- cadmium nickel telluride CdNiTe (F-43m): r2SCAN meta-GGA bulk modulus K 87 GPa